monoclinic HfO2, F–F complex (F_{O}–F_{O}), charge -1, spin 1/2, on the O site with 3 Hf at a mean 2.08 Å and the O site with 3 Hf at a mean 2.08 Å, about C1 symmetry, nucleus: F with 2 Hf at 2.16 to 2.17 Å, 1 F at 2.28 Å and 2 O at 2.44 to 2.47 Å, part of the defect, 2.96 Å from the atom with the most spin
functional: PBEsol on HSE06 geometries
net unpaired spin inside the atomic Voronoi polyhedron: 0.007 electrons

Si-I, vacancy, charge +1, spin 1/2, about D2d symmetry, nucleus: Si with 4 Si at 2.35 to 2.37 Å, 5.96 Å from the atom with the most spin, mean of 8 alike
functional: DD-PBE0 on HSE06 geometries
remark: the ground state is unsure; may not be the lowest state of this charge; not fully relaxed; not the lowest state that a search found
net unpaired spin inside the atomic Voronoi polyhedron: 0.007 electrons

bixbyite In2O3 in Ia-3, vacancy–Sn complex (Va_{In}–Sn_{In}), charge -1, spin 1/2, on the In site with 6 O at a mean 2.18 Å and the In site with 6 O at a mean 2.19 Å, about C1 symmetry, nucleus: In with 6 O at 2.12 to 2.23 Å, 4.7 Å from the atom with the most spin
functional: HSE
remark: this charge is never the stable one
net unpaired spin inside the atomic Voronoi polyhedron: 0.000 electrons
integrated s spin density inside the atomic PAW sphere: -0.001 electrons
Nd↑ − Nd↓ in the atom's PAW sphere: 0.001 electrons

4H-SiC, O–O complex (O_{C}–O_{C}), 4H polytype, charge +1, spin 1/2, on the hexagonal site of C and the hexagonal site of C, about C1 symmetry, nucleus: Si with 4 C at 1.87 to 1.88 Å, 3.01 Å from the atom with the most spin
functional: r2SCAN on HSE06 geometries
remark: this charge is never the stable one
net unpaired spin inside the atomic Voronoi polyhedron: 0.029 electrons

anatase (TiO2), Fe atom occupying a Ti lattice site, charge 0, spin 2, about D2d symmetry, nucleus: Ti with 6 O at 1.88 to 2.01 Å, 3.04 Å from the atom with the most spin, mean of 4 alike
functional: DD-PBE0 on HSE06 geometries
net unpaired spin inside the atomic Voronoi polyhedron: 0.007 electrons

beta-Si3N4, O–C complex (O_{i}–C_{Si}), charge -1, spin 1/2, about C1 symmetry, nucleus: Si with 4 N at 1.71 to 1.75 Å, 1.71 Å from the atom with the most spin
functional: DD-PBE0 on HSE06 geometries
remark: this charge is never the stable one
net unpaired spin inside the atomic Voronoi polyhedron: 0.008 electrons

low quartz (SiO2), F–As complex (F_{i}–As_{Si}), charge -1, spin 1/2, about C1 symmetry, nucleus: F with 1 As at 1.84 Å, part of the defect, 1.84 Å from the atom with the most spin
functional: PBEsol on HSE06 geometries
remark: this charge is never the stable one
net unpaired spin inside the atomic Voronoi polyhedron: 0.089 electrons

cubic GaP, Ga self-interstitial, charge 0, spin 1/2, about Cs symmetry, nucleus: Ga with 4 P at 2.33 to 2.38 Å, 2.93 Å from the atom with the most spin
functional: PBEsol on HSE06 geometries
remark: this charge is never the stable one; the state is in doubt
net unpaired spin inside the atomic Voronoi polyhedron: 0.021 electrons

A-La2O3, O–H complex (O_{i}–H_{i}), charge 0, spin 1/2, about Cs symmetry, nucleus: La with 7 O at 2.32 to 2.68 Å, 2.32 Å from the atom with the most spin
functional: r2SCAN on HSE06 geometries
remark: this charge is never the stable one
net unpaired spin inside the atomic Voronoi polyhedron: 0.028 electrons

zinc-blende SiGe in F-43m, vacancy of Ge, an ordered alloy, charge -2, spin 1, about D2d symmetry, nucleus: Ge with 4 Si at 2.41 to 2.51 Å, 2.51 Å from the atom with the most spin, mean of 4 alike
functional: r2SCAN on HSE06 geometries
remark: a lower, rearranged state exists; the state is in doubt
net unpaired spin inside the atomic Voronoi polyhedron: 0.062 electrons

C-type Y2O3, F atom occupying an O lattice site, charge 0, spin 1/2, about C1 symmetry, nucleus: Y with 6 O at 2.28 to 2.34 Å, 3.71 Å from the atom with the most spin
functional: PBEsol on HSE06 geometries
remark: this charge is never the stable one
net unpaired spin inside the atomic Voronoi polyhedron: 0.114 electrons

wurtzite GaN in P63mc, Ge on N's site, charge +2, spin 3/2, about C3v symmetry, nucleus: Ga with 4 N at 1.92 to 1.96 Å, 5.0 Å from the atom with the most spin, mean of 6 alike
functional: DD-PBE0 on HSE06 geometries
net unpaired spin inside the atomic Voronoi polyhedron: 0.007 electrons

zinc-blende InP in F-43m, vacant In site, charge -1, spin 1, about C2v symmetry, nucleus: P with 4 In at 2.56 to 2.57 Å, 4.08 Å from the atom with the most spin, mean of 2 alike
functional: PBEsol on HSE06 geometries
remark: a lower, rearranged state exists; the ground state is unsure
net unpaired spin inside the atomic Voronoi polyhedron: 0.047 electrons

ordered Hf0.5Zr0.5O2 in Pc, F atom occupying an O lattice site, polar orthorhombic phase, Hf and Zr in alternate (001) planes, charge 0, spin 1/2, on the O site with 1 Hf and 2 Zr at a mean 2.11 Å, about C1 symmetry, nucleus: Zr with 7 O at 2.07 to 2.22 Å, 3.33 Å from the atom with the most spin
functional: HSE
net unpaired spin inside the atomic Voronoi polyhedron: 0.090 electrons
integrated s spin density inside the atomic PAW sphere: 0.007 electrons
Nd↑ − Nd↓ in the atom's PAW sphere: 0.064 electrons